Calculated properties

We ran TPSS on Sn2Co3Ag3 [R3m, rhombohedral] (NM calculation) and found that its near-Fermi-level density of states (DOS, window half-width ≈ 0.4 eV) is 0.999 states/eV per atom.
When BaZrTe6 [Amm2] (+3% biaxial strain in the (001) plane) is calculated with r2SCAN, the near-Fermi-level density of states (DOS, window half-width ≈ 0.2 eV) is 0.456 states/eV per atom.
When In3Au [Fm-3m] (on the lattice of In3Ga) is calculated with PBEsol, the near-Fermi-level density of states (DOS, window half-width ≈ 0.2 eV) is 0.415 states/eV per atom.
When HfSSe [P2/m] (-1.5% biaxial strain in the (100) plane) is calculated with r2SCAN, the calculated VBM–CBM gap is 0.48 eV.
When SiGa [F-43m, cubic] is calculated with RPBE, the near-Fermi-level density of states (DOS, window half-width ≈ 0.2 eV) is 0.643 states/eV per atom and the avg. Fermi velocity v_F is 7.006 10⁵ m/s.
When hexagonal AlYO3 [P63/mmc, hexagonal] (ε_biax = +1.5% in the (11-20) plane) is calculated with PBE, the E(ε) − E(0) is 4.334 meV/atom and the average in-plane normal stress (+ tensile, − compressive) is 4.026 GPa.
When CuK2As [Cmcm, orthorhombic] (ε_biax = -1.5% in the (001) plane) is calculated with PBE, the cell length a is 9.999 Å, the b-axis lattice constant is 7.508 Å, the cell parameter along the c axis is 6.042 Å, the calculated density is 3.172 g cm⁻³, the mean distance to the closest neighbouring atom is 2.863 Å and the minimum distance from Cu to its nearest neighbors is 2.352 Å.
We ran PBE on CuAl [R-3m, rhombohedral] and found that its heat of formation is -0.12 eV per atom. When CuAl (C2/m) is measured, the formation enthalpy is -9.8 kcal/mol (298 K).